KPtGe2 (Cmcm)
functional: r²SCAN
bulk modulus: 64 GPa

In₃CuNd₂ (P3m1)
functional: r²SCAN
bulk modulus: 65 GPa

NbO (niobium(II) oxide) (Pm3̄m)
functional: r²SCAN
bulk modulus: 260 GPa

VCuAl2 (P4/mmm)
functional: r²SCAN
bulk modulus: 124 GPa

NiMgSc (Cmcm)
functional: r²SCAN
bulk modulus: 64 GPa

Pt₃Sc₃Li₂ (P6₃/mcm)
functional: r²SCAN
bulk modulus: 85 GPa

Bi₂Pb₃Po₂S₄ (R3̄m)
functional: r2SCAN+rVV10
bulk modulus: 42 GPa

Co₃Fe₄P₆O₂₄ (P1̄)
functional: r2SCAN+U
bulk modulus: 124 GPa